Relaxed structures from a DFT study of B on Sb's site in Al2SbAs (P-4m2)

They can include metastable forms and reference structures, such as a clean host or a free molecule. Learned potentials proposed many of the starting structures, and made any amorphous part.

A periodic cell (Al24As12BSb11, charge -2), relaxed in r2SCAN+rVV10 with forces of up to 0.11 eV/Å left:
48
Lattice="-4.1789 -8.3578 -5.9181 4.1789 -8.3578 5.9181 -8.3578 4.1789 5.9181" pbc="T T T"
B -4.178 -8.355 -5.911
As -6.205 -6.3 -3.064
As -2.164 -6.309 -3.066
Al -6.285 -8.355 -1.654
Al -2.081 -4.224 -1.659
Al -2.065 -12.487 -1.644
Al -2.086 -8.366 -1.649
Al -6.292 -4.231 -1.65
Sb -8.436 -4.193 -0.078
Sb 0 -12.594 0.037
Sb -4.162 -12.54 0.004
Sb -4.19 -8.381 -0.006
Sb -0.003 -8.358 0.016
Sb -4.19 -4.173 -0.026
Sb -0.024 -4.121 0.034
Al -0.011 -15.019 1.237
Al -0.011 -1.695 1.236
Al -4.225 -10.465 1.639
Al 0.055 -10.466 1.639
Al -4.168 -6.269 1.578
Al -8.369 -6.237 1.584
Al 0.061 -6.246 1.636
Al -8.367 -2.137 1.581
Al -4.165 -2.065 1.589
As -10.521 -6.238 2.852
As -2.01 -2.057 2.854
As -2.084 -10.45 2.96
As -6.258 -6.269 2.955
As -2.073 -6.263 2.963
As -6.266 -2.097 2.953
As -6.297 -10.519 3.061
As 2.127 -10.38 3.062
As 2.132 -6.323 3.066
Al -6.283 -8.369 4.322
Al -2.039 -8.359 4.342
Al -6.253 -4.179 4.333
Al -2.059 -4.125 4.276
Al -6.308 0.009 4.318
Al -6.69 -12.539 4.657
Al 2.502 -8.347 4.666
Sb -4.16 -8.357 5.929
Sb 0.094 -8.33 5.909
Sb -4.143 -4.167 5.928
Sb -4.181 -0.003 5.915
Al -4.172 -6.271 7.559
Al -0.04 -6.27 7.57
Al -4.174 -2.072 7.561
As -2.124 -6.196 8.978

A periodic cell (Al24As12BSb11), relaxed in r2SCAN+rVV10 with forces of up to 0.12 eV/Å left:
48
Lattice="-4.1789 -8.3578 -5.9181 4.1789 -8.3578 5.9181 -8.3578 4.1789 5.9181" pbc="T T T"
As -2.147 -10.406 -3.041
As -6.22 -6.319 -3.036
Al -2.087 -12.5 -1.622
Al -6.285 -8.362 -1.616
Al -2.094 -8.365 -1.602
Al -6.279 -4.233 -1.642
Al -2.104 -4.22 -1.643
Sb -8.422 -4.196 -0.07
Sb 0.005 -12.612 0.006
Sb -4.173 -12.538 0.005
Sb -4.196 -8.384 0.008
Sb 0.006 -8.36 0.007
Sb -4.196 -4.178 -0.023
Sb -0.027 -4.104 0.011
Al -0.01 -15.072 1.34
Al -0.01 -1.647 1.345
Al -4.173 -6.267 1.596
Al -8.359 -6.236 1.621
Al -8.355 -2.139 1.61
Al -4.172 -2.065 1.599
Al -4.215 -10.47 1.658
Al 0.04 -10.477 1.675
Al 0.044 -6.239 1.676
As -10.505 -2.15 2.871
As -2.035 -2.047 2.879
As -2.089 -10.453 2.976
As 2.127 -10.397 3.045
As -6.261 -6.271 2.974
As -2.086 -6.263 2.972
As -6.265 -2.095 2.968
As -6.295 -10.512 3.054
As 2.127 -6.314 3.051
Al -6.258 -8.374 4.332
Al -2.032 -8.357 4.345
Al -6.244 -4.178 4.341
Al -2.052 -4.128 4.284
Al -6.296 0.01 4.328
Al -6.64 -12.539 4.63
Al 2.455 -8.357 4.64
Sb -4.148 -8.366 5.931
Sb 0.085 -8.33 5.909
Sb -4.14 -4.164 5.917
Sb -4.188 0.004 5.925
Al -4.166 -6.267 7.569
Al -0.036 -6.273 7.581
Al -4.171 -2.08 7.581
As -2.124 -6.208 8.972
B -4.178 -4.183 11.777

A periodic cell (Al24As12BSb11, charge -1, atomic moments summing to 0.5 μB), relaxed in r2SCAN+rVV10 with forces of up to 0.20 eV/Å left:
48
Lattice="-4.1789 -8.3578 -5.9181 4.1789 -8.3578 5.9181 -8.3578 4.1789 5.9181" pbc="T T T"
As -6.225 -6.319 -3.041
Al -2.091 -12.498 -1.629
Al -6.289 -8.362 -1.619
Al -2.095 -8.369 -1.61
Al -6.29 -4.234 -1.643
Al -2.108 -4.223 -1.649
Sb -8.426 -4.196 -0.066
Sb 0.006 -12.626 0.008
Sb -4.172 -12.536 0.01
Sb -4.197 -8.383 0.01
Sb -4.202 -4.182 -0.02
Sb -0.022 -4.095 0.007
Al -0.01 -15.066 1.324
Al -0.008 -1.658 1.326
Al -4.222 -10.469 1.64
Al -4.176 -6.271 1.581
Al -8.357 -6.24 1.584
Al -8.357 -2.138 1.577
Al -4.174 -2.069 1.583
Al 0.041 -10.48 1.658
Al 0.047 -6.237 1.659
As -10.495 -6.229 2.874
As -10.499 -2.15 2.872
As -2.035 -2.049 2.876
As -6.302 -10.509 3.048
As -2.091 -10.455 2.969
As 2.13 -10.399 3.042
As -6.263 -6.272 2.965
As -2.084 -6.263 2.966
As 2.133 -6.313 3.048
As -6.269 -2.099 2.957
Al -6.255 -8.374 4.325
Al -2.035 -8.359 4.342
Al -6.242 -4.18 4.333
Al -2.055 -4.13 4.286
Al -6.288 0.005 4.317
Al -6.643 -12.541 4.623
Al 2.459 -8.357 4.639
Sb -4.147 -8.362 5.933
Sb 0.083 -8.335 5.914
Sb -8.35 -4.182 5.928
Sb -4.143 -4.168 5.922
Sb -4.188 -0.005 5.927
Al -4.167 -6.27 7.543
Al -0.042 -6.272 7.56
Al -4.173 -2.082 7.552
As -2.128 -6.212 8.966
B -4.176 -4.182 11.787

A periodic cell (Al48As24BSb23, charge -2), relaxed in r2SCAN+rVV10:
96
Lattice="0 8.3578 11.8363 8.3578 -12.5367 0 8.3578 12.5367 0" pbc="T T T"
Sb 8.352 -8.459 0.04
Sb 4.158 4.174 0.004
Sb 8.352 4.214 0.009
Sb 12.546 4.176 0.005
Sb 8.35 8.465 0.029
B 8.356 12.539 0.006
Al 8.355 -10.862 1.259
Al 8.354 10.86 1.254
Al 8.354 -6.325 1.58
Al 4.16 -2.056 1.59
Al 8.356 -2.098 1.586
Al 12.552 -2.056 1.591
Al 4.156 2.059 1.595
Al 8.355 2.106 1.603
Al 12.555 2.058 1.595
Al 4.172 6.273 1.586
Al 8.354 6.339 1.584
Al 12.539 6.275 1.586
As 2.019 2.045 2.871
As 14.69 2.044 2.872
As 6.333 10.489 2.863
As 10.377 10.488 2.862
As 6.269 -6.274 2.964
As 10.437 -6.276 2.963
As 6.264 -2.09 2.952
As 10.445 -2.091 2.953
As 6.255 2.096 2.967
As 10.453 2.097 2.966
As 6.262 6.288 2.963
As 10.445 6.29 2.962
Al 6.274 -4.178 4.332
Al 10.433 -4.181 4.333
Al 2.098 -0.008 4.277
Al 6.263 -0.004 4.329
Al 10.442 -0.003 4.33
Al 14.609 -0.008 4.28
Al 2.055 4.118 4.266
Al 14.647 4.119 4.265
Al 6.246 4.194 4.332
Al 10.459 4.196 4.33
Al 6.277 8.424 4.273
Al 10.433 8.426 4.27
Sb 8.349 -8.35 5.91
Sb 8.352 -4.176 5.944
Sb 4.172 -0.023 5.931
Sb 8.351 -0.013 5.933
Sb 12.532 -0.023 5.932
Sb 4.13 4.194 5.915
Sb 8.352 4.191 5.916
Sb 12.57 4.195 5.916
Sb 4.186 8.377 5.91
Sb 8.355 8.374 5.899
Sb 12.52 8.376 5.911
Sb 8.353 12.532 5.89
Al 4.167 2.089 7.497
Al 8.353 2.093 7.508
Al 12.536 2.09 7.498
Al 4.111 6.297 7.543
Al 8.354 6.286 7.507
Al 12.601 6.296 7.545
Al 8.359 10.459 7.505
Al 8.353 14.616 7.49
Al 8.357 -6.276 7.552
Al 8.357 -2.087 7.568
Al 4.119 10.429 7.567
Al 12.597 10.429 7.568
As 6.256 2.087 8.872
As 10.445 2.089 8.873
As 6.248 6.274 8.87
As 10.458 6.273 8.867
As 6.261 10.447 8.879
As 10.453 10.448 8.879
As 6.265 14.626 8.872
As 10.436 14.626 8.875
As 6.307 -2.156 8.976
As 10.405 -2.156 8.974
As 2.045 6.343 8.965
As 14.664 6.344 8.963
Al 6.299 -0.015 10.238
Al 10.408 -0.016 10.237
Al 2.048 4.197 10.227
Al 6.251 4.178 10.236
Al 10.455 4.18 10.237
Al 14.654 4.198 10.226
Al 6.254 12.54 10.246
Al 10.453 12.54 10.248
Al 6.216 8.359 10.257
Al 10.492 8.359 10.255
Al 1.666 8.358 10.576
Al 15.044 8.361 10.58
Sb 4.156 4.19 11.83
Sb 8.352 4.152 11.828
Sb 12.545 4.189 11.833
Sb 4.078 8.362 11.8
Sb 8.354 8.365 11.832
Sb 12.627 8.359 11.797

A periodic cell (Al48As24BSb23, charge -1, atomic moments summing to 0.5 μB), relaxed in r2SCAN+rVV10:
96
Lattice="0 8.3578 11.8363 8.3578 -12.5367 0 8.3578 12.5367 0" pbc="T T T"
Sb 8.353 -8.501 0.024
Sb 4.161 4.173 -0.001
Sb 8.352 4.232 -0.001
Sb 12.544 4.174 0
Sb 8.35 8.506 0.015
Al 8.358 -10.894 1.319
Al 8.352 10.889 1.317
Al 8.357 -6.351 1.584
Al 4.162 -2.057 1.584
Al 8.356 -2.104 1.587
Al 12.548 -2.057 1.585
Al 4.16 2.057 1.588
Al 8.355 2.111 1.6
Al 12.551 2.056 1.586
Al 4.174 6.272 1.58
Al 12.539 6.273 1.578
Al 8.355 6.36 1.589
As 6.262 -2.092 2.947
As 10.445 -2.094 2.947
As 2.025 2.033 2.874
As 14.685 2.029 2.872
As 6.327 10.498 2.865
As 10.38 10.5 2.864
As 6.269 -6.283 2.953
As 10.44 -6.285 2.953
As 6.255 2.098 2.96
As 10.453 2.096 2.959
As 6.263 6.295 2.953
As 10.446 6.295 2.952
Al 6.272 -4.184 4.321
Al 10.437 -4.186 4.322
Al 2.104 -0.01 4.299
Al 6.264 -0.004 4.323
Al 10.44 -0.005 4.324
Al 14.603 -0.009 4.299
Al 2.056 4.118 4.266
Al 14.647 4.118 4.261
Al 6.25 4.197 4.323
Al 10.457 4.197 4.321
Al 6.283 8.423 4.271
Al 10.426 8.424 4.267
Sb 8.349 -8.354 5.903
Sb 8.353 -4.179 5.926
Sb 4.181 -0.019 5.936
Sb 8.351 -0.012 5.926
Sb 12.523 -0.021 5.935
Sb 4.136 4.191 5.905
Sb 8.353 4.192 5.907
Sb 12.567 4.189 5.905
Sb 4.19 8.376 5.895
Sb 8.354 8.375 5.896
Sb 12.515 8.377 5.895
Sb 8.351 12.534 5.895
Al 8.357 -6.272 7.543
Al 4.174 2.094 7.504
Al 8.354 2.092 7.507
Al 12.534 2.093 7.503
Al 4.124 6.297 7.531
Al 8.355 6.282 7.506
Al 12.59 6.295 7.53
Al 8.359 10.457 7.509
Al 8.355 14.621 7.498
Al 8.357 -2.094 7.558
Al 4.126 10.424 7.56
Al 12.591 10.422 7.561
As 6.264 2.085 8.874
As 10.442 2.085 8.873
As 2.052 6.342 8.942
As 6.253 6.272 8.865
As 10.457 6.271 8.86
As 14.657 6.34 8.94
As 6.261 10.449 8.875
As 10.452 10.449 8.876
As 6.266 14.632 8.872
As 10.438 14.634 8.875
As 6.303 -2.159 8.958
As 10.409 -2.16 8.955
Al 6.291 -0.026 10.231
Al 10.418 -0.027 10.231
Al 2.06 4.209 10.224
Al 6.254 4.177 10.234
Al 10.455 4.178 10.232
Al 14.643 4.207 10.222
Al 6.222 8.359 10.247
Al 10.488 8.357 10.245
Al 6.253 12.542 10.241
Al 10.455 12.543 10.242
Al 1.704 8.357 10.539
Al 15.008 8.353 10.543
B 8.356 -4.179 11.785
Sb 8.354 4.135 11.824
Sb 4.161 4.19 11.827
Sb 12.541 4.189 11.828
Sb 4.087 8.361 11.793
Sb 8.354 8.364 11.824
Sb 12.619 8.357 11.789

A periodic cell (Al24As12BSb11), relaxed in HSE06 with forces of up to 0.14 eV/Å left:
48
Lattice="-4.1789 -8.3578 -5.9181 4.1789 -8.3578 5.9181 -8.3578 4.1789 5.9181" pbc="T T T"
Al -4.189 -6.755 -4.479
As -2.135 -10.393 -3.017
As -6.227 -6.326 -3.011
Al -2.103 -12.509 -1.622
Al -6.299 -8.357 -1.575
Al -2.097 -8.362 -1.576
Al -6.276 -4.229 -1.619
Al -2.122 -4.209 -1.64
Sb -8.419 -4.197 -0.058
Sb -4.163 -12.539 0.015
Sb -4.193 -8.38 0.025
Sb -4.19 -4.178 -0.004
Sb -0.023 -4.069 -0.007
Al -0.012 -1.609 1.443
Al -4.207 -10.471 1.633
Al -4.176 -6.268 1.587
Al -8.361 -6.234 1.595
Al -8.353 -2.137 1.577
Al -4.173 -2.065 1.585
Al 0.035 -10.486 1.69
Al 0.038 -6.228 1.694
As -10.489 -2.155 2.893
As -2.045 -2.034 2.906
As -6.292 -10.511 3.031
As -2.087 -10.459 2.979
As 2.129 -10.406 3.029
As -6.267 -6.272 2.971
As -2.084 -6.259 2.978
As 2.127 -6.309 3.041
As -6.27 -2.091 2.963
Al -6.245 -8.386 4.315
Al -6.234 -4.176 4.33
Al -2.051 -4.132 4.307
Al -6.28 0.022 4.309
Al -2.038 -8.36 4.352
Al -6.585 -12.545 4.576
Al 2.401 -8.359 4.602
Sb -8.351 -8.469 5.908
Sb -4.155 -8.367 5.932
Sb 0.078 -8.338 5.917
Sb -8.343 -4.179 5.923
Sb -4.146 -4.165 5.925
Sb -4.208 0.005 5.945
Al -4.165 -6.271 7.53
Al -0.025 -6.275 7.548
Al -4.174 -2.082 7.548
As -2.116 -6.212 8.942
B -4.175 -4.181 11.703

A periodic cell (Al24As12BSb11, charge -2), relaxed in HSE06:
48
Lattice="-4.1789 -8.3578 -5.9181 4.1789 -8.3578 5.9181 -8.3578 4.1789 5.9181" pbc="T T T"
B -4.178 -8.358 -5.915
As -6.214 -6.302 -3.058
Al -2.082 -4.226 -1.653
Al -2.067 -12.489 -1.635
Al -6.283 -8.356 -1.647
Al -2.085 -8.367 -1.637
Al -6.295 -4.231 -1.644
Sb -8.431 -4.192 -0.065
Sb 0.003 -12.59 0.03
Sb -4.164 -12.535 0.005
Sb -4.191 -8.38 -0.005
Sb 0.001 -8.357 0.017
Sb -4.193 -4.178 -0.028
Sb -0.022 -4.123 0.026
Al -0.011 -15.022 1.232
Al -0.009 -1.695 1.233
Al -4.225 -10.464 1.635
Al 0.052 -10.467 1.632
Al -4.17 -6.268 1.572
Al -8.367 -6.24 1.579
Al 0.059 -6.244 1.63
Al -8.366 -2.133 1.577
Al -4.169 -2.069 1.581
As -10.51 -6.237 2.861
As -10.514 -2.135 2.859
As -2.023 -2.057 2.86
As -2.084 -10.45 2.96
As -6.259 -6.267 2.957
As -2.074 -6.263 2.96
As -6.266 -2.096 2.954
As -6.3 -10.508 3.057
As 2.129 -10.39 3.056
As 2.134 -6.315 3.058
Al -6.277 -8.365 4.328
Al -2.034 -8.358 4.343
Al -6.253 -4.177 4.337
Al -2.056 -4.127 4.282
Al -6.305 0.008 4.323
Al -6.684 -12.538 4.663
Al 2.498 -8.348 4.672
Sb -4.153 -8.357 5.927
Sb 0.085 -8.332 5.917
Sb -4.145 -4.166 5.925
Sb -4.181 -0.002 5.912
Al -4.173 -6.271 7.549
Al -0.043 -6.268 7.563
Al -4.174 -2.07 7.552
As -2.129 -6.204 8.974

A periodic cell (Al24As12BSb11, charge -1, net moment 1 μB), relaxed in HSE06 with forces of up to 0.10 eV/Å left:
48
Lattice="-4.1789 -8.3578 -5.9181 4.1789 -8.3578 5.9181 -8.3578 4.1789 5.9181" pbc="T T T"
As -2.141 -10.401 -3.033
As -6.231 -6.313 -3.033
Al -2.109 -4.206 -1.651
Al -2.088 -12.506 -1.638
Al -6.295 -8.357 -1.616
Al -2.088 -8.358 -1.61
Al -6.283 -4.221 -1.64
Sb -8.425 -4.197 -0.075
Sb 0 -12.657 0.006
Sb -4.163 -12.54 0.006
Sb -4.194 -8.378 0.005
Sb 0.007 -8.357 0.021
Sb -8.373 -8.346 0.008
Sb -4.194 -4.172 -0.013
Sb -0.023 -4.057 0.003
Al -0.013 -15.059 1.367
Al -0.011 -1.655 1.365
Al -4.217 -10.466 1.628
Al 0.04 -10.497 1.639
Al -4.176 -6.268 1.58
Al -8.366 -6.23 1.584
Al 0.042 -6.215 1.638
Al -8.358 -2.139 1.566
Al -4.179 -2.057 1.579
As -10.493 -2.138 2.877
As -2.044 -2.044 2.881
As -6.295 -10.506 3.036
As -2.087 -10.454 2.957
As 2.128 -10.399 3.024
As -6.266 -6.266 2.959
As -2.08 -6.257 2.96
As 2.126 -6.31 3.03
As -6.274 -2.089 2.954
Al -6.266 -8.374 4.313
Al -2.04 -8.358 4.334
Al -6.253 -4.174 4.325
Al -2.055 -4.131 4.288
Al -6.289 0.019 4.308
Al -6.62 -12.54 4.589
Al 2.434 -8.354 4.601
Sb -4.158 -8.366 5.92
Sb 0.082 -8.333 5.901
Sb -4.152 -4.163 5.917
Al -4.166 -6.271 7.527
Al -0.037 -6.276 7.546
Al -4.172 -2.073 7.541
As -2.12 -6.208 8.948
B -4.178 -4.18 11.746

A periodic cell (Al24As12BSb11), relaxed in DD-RSH-CAM with forces of up to 0.11 eV/Å left:
48
Lattice="-4.1789 -8.3578 -5.9181 4.1789 -8.3578 5.9181 -8.3578 4.1789 5.9181" pbc="T T T"
Al -4.189 -6.749 -4.491
As -2.138 -10.395 -3.021
As -6.225 -6.325 -3.014
Al -2.1 -12.507 -1.622
Al -6.298 -8.358 -1.58
Al -2.096 -8.362 -1.58
Al -6.275 -4.23 -1.624
Al -2.118 -4.211 -1.641
Sb -8.419 -4.198 -0.061
Sb -4.164 -12.539 0.013
Sb -4.193 -8.381 0.023
Sb -4.19 -4.178 -0.007
Sb -0.025 -4.072 -0.003
Al -0.012 -1.614 1.431
Al -4.207 -10.471 1.637
Al -4.175 -6.268 1.589
Al -8.36 -6.234 1.601
Al -8.353 -2.138 1.583
Al -4.173 -2.065 1.587
Al 0.036 -10.486 1.686
Al 0.04 -6.228 1.691
As -10.491 -2.154 2.89
As -2.043 -2.036 2.903
As -6.292 -10.511 3.034
As -2.086 -10.459 2.979
As 2.128 -10.405 3.031
As -6.266 -6.271 2.972
As -2.084 -6.26 2.977
As 2.127 -6.31 3.043
As -6.27 -2.091 2.963
Al -6.248 -8.383 4.318
Al -2.038 -8.36 4.349
Al -6.235 -4.176 4.331
Al -2.051 -4.132 4.302
Al -6.284 0.02 4.312
Al -6.589 -12.544 4.579
Al 2.404 -8.36 4.604
Sb -8.352 -8.466 5.912
Sb -4.155 -8.367 5.933
Sb 0.078 -8.337 5.916
Sb -8.344 -4.179 5.924
Sb -4.145 -4.164 5.925
Sb -4.207 0.005 5.944
Al -4.166 -6.271 7.537
Al -0.026 -6.274 7.553
Al -4.174 -2.081 7.555
As -2.116 -6.21 8.946
B -4.175 -4.181 11.705

A periodic cell (Al24As12BSb11, charge -2), relaxed in DD-RSH-CAM:
48
Lattice="-4.1789 -8.3578 -5.9181 4.1789 -8.3578 5.9181 -8.3578 4.1789 5.9181" pbc="T T T"
B -4.178 -8.357 -5.914
As -6.213 -6.302 -3.06
Al -2.082 -4.227 -1.654
Al -2.067 -12.488 -1.637
Al -6.283 -8.356 -1.648
Al -2.085 -8.367 -1.639
Al -6.294 -4.231 -1.646
Sb -8.43 -4.192 -0.068
Sb 0.002 -12.589 0.032
Sb -4.163 -12.536 0.006
Sb -4.191 -8.381 -0.004
Sb 0 -8.357 0.017
Sb -4.193 -4.177 -0.028
Sb -0.023 -4.123 0.028
Al -0.011 -15.021 1.233
Al -0.009 -1.696 1.233
Al -4.225 -10.464 1.636
Al 0.053 -10.466 1.634
Al -4.17 -6.268 1.573
Al -8.367 -6.24 1.58
Al 0.06 -6.245 1.632
Al -8.366 -2.134 1.577
Al -4.169 -2.069 1.581
As -10.511 -6.237 2.859
As -10.515 -2.135 2.858
As -2.022 -2.058 2.859
As -2.084 -10.45 2.96
As -6.259 -6.267 2.957
As -2.074 -6.263 2.96
As -6.266 -2.096 2.954
As -6.301 -10.509 3.058
As 2.129 -10.389 3.057
As 2.134 -6.316 3.06
Al -6.278 -8.365 4.328
Al -2.035 -8.358 4.342
Al -6.253 -4.177 4.337
Al -2.055 -4.127 4.281
Al -6.306 0.007 4.322
Al -6.684 -12.538 4.662
Al 2.498 -8.349 4.671
Sb -4.153 -8.357 5.927
Sb 0.086 -8.331 5.916
Sb -4.144 -4.166 5.925
Sb -4.181 -0.002 5.912
Al -4.173 -6.271 7.55
Al -0.044 -6.267 7.565
Al -4.174 -2.071 7.553
As -2.129 -6.203 8.975

A periodic cell (Al24As12BSb11, charge -1, net moment 1 μB), relaxed in DD-RSH-CAM with forces of up to 0.11 eV/Å left:
48
Lattice="-4.1789 -8.3578 -5.9181 4.1789 -8.3578 5.9181 -8.3578 4.1789 5.9181" pbc="T T T"
As -2.142 -10.401 -3.034
As -6.229 -6.313 -3.035
Al -2.108 -4.207 -1.652
Al -2.087 -12.505 -1.64
Al -6.295 -8.356 -1.618
Al -2.089 -8.357 -1.612
Al -6.282 -4.222 -1.641
Sb -8.424 -4.197 -0.077
Sb -0.001 -12.655 0.008
Sb -4.162 -12.541 0.006
Sb -4.194 -8.378 0.005
Sb 0.007 -8.357 0.02
Sb -8.373 -8.346 0.009
Sb -4.193 -4.171 -0.013
Sb -0.024 -4.058 0.005
Al -0.013 -15.059 1.366
Al -0.012 -1.655 1.364
Al -4.218 -10.466 1.629
Al 0.041 -10.495 1.641
Al -4.176 -6.267 1.58
Al -8.366 -6.23 1.585
Al 0.043 -6.216 1.641
Al -8.358 -2.139 1.567
Al -4.179 -2.056 1.58
As -10.494 -2.137 2.876
As -2.043 -2.045 2.88
As -6.295 -10.507 3.037
As -2.087 -10.454 2.957
As 2.128 -10.399 3.025
As -6.266 -6.267 2.959
As -2.081 -6.257 2.961
As 2.126 -6.311 3.032
As -6.274 -2.089 2.954
Al -6.266 -8.374 4.313
Al -2.04 -8.358 4.333
Al -6.253 -4.174 4.324
Al -2.054 -4.131 4.286
Al -6.29 0.019 4.307
Al -6.619 -12.54 4.589
Al 2.433 -8.354 4.601
Sb -4.159 -8.366 5.921
Sb 0.082 -8.332 5.9
Sb -4.151 -4.163 5.918
Al -4.166 -6.271 7.529
Al -0.037 -6.276 7.548
Al -4.173 -2.073 7.543
As -2.12 -6.207 8.949
B -4.178 -4.18 11.745
